r2SCAN+rVV10//rev-vdW-DF2 gives the loss of one H atom from adsorbed CH$_3$N to the Al/Ru-terminated RuAl(110) surface, leaving CH$_2$N* and H* (remark: not checked against measurements; the slab's lower magnetic state isn't used) a reaction energy (each species adsorbed separately) of -0.32 eV.

RPBE//rev-vdW-DF2 predicts that the dissociation of adsorbed SiH$_4$ to adsorbed SiH$_3$ and H on Mo(110) with 2.3 preadsorbed acetylacetonate ligands per nm² (1.75 nm² cell, acac: acetylacetonate) (remark: not checked against measurements; an adsorbed state may be short-lived; it may split as it lands; the layer has a lower arrangement that the search missed) has a reaction energy (each species adsorbed separately) of -0.22 eV.

RPBE//rev-vdW-DF2 predicts that the reaction Zr(CH3O)(MeCp)* → Zr(MeCp)* + CH3O* on Al-terminated D023-ZrAl3(110) (remark: this method puts whole depositions too far uphill) has a reaction energy (each species adsorbed separately) of -0.27 eV.

RPBE//rev-vdW-DF2 gives acetylacetonate ligand loss from AlH(acac)* on Al-terminated NiAl(100), leaving AlH* and acac* on the surface (acac: acetylacetonate) (remark: this method puts whole depositions too far uphill) a reaction energy (each species adsorbed separately) of -0.25 eV.

rev-vdW-DF2 on r2SCAN+rVV10 geometries gives the reaction Si-O + HBr → Si-Br + H-O of one molecule with one Si-O bond in Si$_4$O$_5$N$_2$ (amorphous) (one bond selected for low E$_{TS}$, r = 1.62 Å, θ(Si–O–Si) = 132°, nearest neighbors of attacked Si: 2 O and 2 N, of leaving O: 2 Si) (remark: the same calculation in r2SCAN+rVV10 missed its lab check on reaction energies; a learned potential made the glass; the attacked bond doesn't fully break) a reaction energy (from the free gas and the empty glass, negative if favourable) of 0.12 eV.

optB88-vdW//rev-vdW-DF2 gives CCCH$_2$CH$_2$CHO(ads) → CCCH$_2$CH$_2$CO(ads) + H(ads) on the Ir(100) surface (remark: not checked against measurements) a reaction energy (each species adsorbed separately) of -0.73 eV.

r2SCAN+rVV10//rev-vdW-DF2 predicts that the reaction Zr(MeCp)(CH3)* → Zr(MeCp)* + CH3* on Si-terminated ZrSi2(021) (axes c < a < b) (remark: this method puts whole depositions too far uphill) has a reaction energy (each species adsorbed separately) of -1.23 eV.

rev-vdW-DF2 predicts that bond scission in Si$_2$H$_6$* giving SiH$_3$SiH$_2$* + H* on Si-terminated tetragonal WSi$_2$(112) after adsorption of an additional 9.6 Si atoms nm⁻² (lateral cell area: 1.24 nm²) (remark: not checked against measurements; the surface itself rearranges) has a reaction energy (each species adsorbed separately) of -0.75 eV.

rev-vdW-DF2//r2SCAN+rVV10 gives the etch step *PdBr + *Br → PdBr2(g) (the Pd is an adatom, and takes Br from the terrace) on Pd(111) bearing 1.0 terrace Br per nm² (A = 1.05 nm² per surface cell) (remark: not checked against measurements; another form of the site takes a further ligand with no barrier; its electronic state is in doubt; the open-shell product is less sure) a reaction energy (to the separated products) of 3.83 eV.

optB88-vdW//rev-vdW-DF2 gives BHCl$_2$(ads) → BCl$_2$(ads) + H(ads) on the Rh(100) surface (remark: not checked against measurements) a reaction energy (each species adsorbed separately) of -0.27 eV.

HSE06-D3(BJ)//r2SCAN+rVV10 predicts that the reaction O-H* + O-Ti(C5H5)(NMe2)2* → (O)2Ti(C5H5)(NMe2)* + HNMe2 (later ligand exchange; following O-H* + TiCp(NMe2)3 → O-Ti(C5H5)(NMe2)2* + HNMe2; the grafted Ti is bonded to one O of the surface) on SiO$_2$ (amorphous, OH coverage 4.1 nm⁻²) (lateral cell size 1.45 nm²) (remark: not checked against measurements; one patch of a glass that a learned potential made) has a reaction energy (to the separated products) of 0.02 eV, a reaction energy (to the separated products, at the best site found) of -0.05 eV, a reaction energy (to the adsorbed products, before desorption) of -0.32 eV and a desorption energy of the gaseous product of 0.34 eV.

optB88-vdW//rev-vdW-DF2 predicts that the surface reaction Al(CH3CH(CH2)CH3)2(ads) + TiI4(ads) → Al(CH3CH(CH2)CH3)2I(ads) + TiI3(ads) on Al-terminated Al3Ti(110) (remark: this method puts whole depositions too far uphill) has a reaction energy (each species adsorbed separately) of 0.10 eV.

r2SCAN+rVV10//rev-vdW-DF2 gives the loss of one H atom from adsorbed CH$_2$CN to the Hf/N-terminated HfN(100) surface, leaving CHCN* and H* (remark: not checked against measurements) a reaction energy (each species adsorbed separately) of -0.16 eV.

optB88-vdW//rev-vdW-DF2 predicts that the reaction Al(N(CH3)2)I2* → Al(N(CH3)2)I* + I* on Al/Cu-terminated θ-CuAl2(101) (remark: this method puts whole depositions too far uphill) has a reaction energy (each species adsorbed separately) of 0.07 eV.

rev-vdW-DF2 predicts that bond cleavage in HCOOH* yielding CHOH* and O* on the (10$\bar{1}$5) facet of Ru after preadsorption of 1.8 C5H4Et per nm² (lateral cell area: 1.69 nm²) (remark: not checked against measurements; an adsorbed state may be short-lived) has a reaction energy (each species adsorbed separately) of -0.84 eV.

optB88-vdW//rev-vdW-DF2 predicts that SiH$_2$Cl$_2$* → SiHCl$_2$* + H* on the Si-terminated NiSi$_2$(111) surface with 1.7 PF$_3$/nm² preadsorbed (lateral cell area: 1.15 nm²) (remark: not checked against measurements; an adsorbed state may be short-lived) has a reaction energy (each species adsorbed separately) of -0.87 eV.

r2SCAN+rVV10 predicts that the reaction Si2H6(g) → SiH3* + SiH3* (dissociative adsorption; SiH3 goes to the Ge atom and SiH3 to the B atom) at the two atoms of one dimer (bare Ge and bare B) on otherwise H-terminated Ge(001)-(2×1) (lateral cell area of 2.56 nm²) (remark: not checked against measurements; its electronic state is in doubt) has a reaction energy (from the separated reactants to the product) of -1.75 eV.

RPBE//rev-vdW-DF2 gives the reaction Al(CH3CH(CH2)CH3)2(Cp)* → Al(CH3CH(CH2)CH3)2* + (Cp)* on Al/Cu-terminated η2-CuAl(001) (axes b < c < a) (remark: this method puts whole depositions too far uphill; an adsorbate's ring lies on the surface, and has nearly left its metal) a reaction energy (each species adsorbed separately) of -0.67 eV.

r2SCAN+rVV10//rev-vdW-DF2 predicts that SiFN(CH$_3$)$_2$* → N(CH$_3$)$_2$* + SiF* on the Si/Ti-terminated C54-TiSi$_2$(131) surface, indexed with a < b < c (remark: not checked against measurements) has a reaction energy (each species adsorbed separately) of 0.47 eV.

optB88-vdW//rev-vdW-DF2 gives the reaction SiH$_4$* + Cl* → SiH$_3$* + HCl* on Si-terminated tetragonal MoSi$_2$(112) precovered with 4.8 Cl per nm² (lateral cell area: 1.24 nm²) (remark: not checked against measurements; the surface itself rearranges; the layer rearranges into a higher form than its reference, and a lower one may exist) a reaction energy (each species adsorbed separately) of 0.64 eV.

optB88-vdW//rev-vdW-DF2 predicts that the reaction Ti(N(CH3)2)Cl2* → Ti(N(CH3)2)Cl* + Cl* on Si/Ti-terminated Ti5Si3(0001) (remark: this method puts whole depositions too far uphill; the program warned about an electronic state) has a reaction energy (each species adsorbed separately) of -0.41 eV.

rev-vdW-DF2//r2SCAN+rVV10 predicts that the etch step (*N)2(*NH)SiF + HF(g) + NH3(g) → (*N)(*NH)SiF2 + *NH + NH3(g) (HF breaking the Si-N back bond (to *N), with NH3 as the proton's relay) on amorphous Si$_3$N$_4$ surface bearing 4.3 fluorine atoms and 4.3 NH groups per square nanometer (1.16 nm² slab cell, reaction at the Si with starting bonds of 1.59 Å to F and 1.69, 1.80 and 1.84 Å to N, of which the 1.84 Å one is cleaved) (remark: not checked against measurements; its edge-sharing tetrahedra may be unusually reactive; one patch of a glass that a learned potential made; one site of one small amorphous model; the surface is metastable, as it has a lower form) has a reaction energy (from the separated reactants to the separated products) of -1.93 eV, a reaction energy (from the separated reactants to the adsorbed products, before desorption) of -2.40 eV and a desorption energy of the gaseous product of 0.47 eV.

rev-vdW-DF2 predicts that the reaction CH3NH2* → CH3NH* + H* on Al-terminated Ni2Al3(10-11) (remark: not checked against measurements) has a reaction energy (each species adsorbed separately) of -0.86 eV.

RPBE//rev-vdW-DF2 gives SiH$_4$* → SiH$_3$* + H* (MnP-type RhSi(011), b < a < c, Si-terminated, precovered with 15.2 Si nm⁻²) (lateral cell area: 1.58 nm²) (remark: not checked against measurements) a reaction energy (each species adsorbed separately) of -1.06 eV.

rev-vdW-DF2 gives the reaction Mo(C6H6)* → Mo(cyclo[CCHCHCHCHCH])* + H* on Si-terminated Mo5Si3(110) (remark: this method puts whole depositions too far uphill) a reaction energy (each species adsorbed separately) of 0.69 eV.

RPBE//r2SCAN+rVV10 predicts that the etch step (*Ge)GeCl3 → *GeCl + GeCl2(g) (GeCl2 leaving; once the site has reacted with 2 HCl) on Ge(100)-2×1 with the dangling bond of every dimer atom saturated by one H (1.28 nm² slab model) (remark: r2SCAN+rVV10 missed its lab check on desorption; may include the relief of strain in an etched pit) has a reaction energy (to the separated products) of -0.04 eV and a desorption energy of the gaseous product of -0.02 eV.

RPBE//rev-vdW-DF2 predicts that SiH$_3$N(C(CH$_3$)(NCH(CH$_3$)$_2$))(CH(CH$_3$)$_2$)* → iPr-amd* + SiH$_3$* on Ni/Si-terminated NiSi(010) (axes b < a < c) (iPr-amd: N,N'-diisopropylacetamidinate) (remark: not checked against measurements; a lower, chelated state may have been missed; a pose with a barely broken bond is lower; may include a sideways shift of the top layer, which this method favours) has a reaction energy (each species adsorbed separately) of -0.66 eV.

RPBE//r2SCAN+rVV10 predicts that the etch step (*Si)3Si(OH) + HCl(g) → (*Si)2SiCl(OH) + *SiH (HCl breaking the Si-Si back bond) on Si(111), with one OH on each top Si atom (1.15 nm² cell) (remark: not checked against measurements) has a reaction energy (from the separated reactants to the product) of 0.65 eV and a reaction energy (from the separated reactants to the product, at the best site found) of 0.47 eV.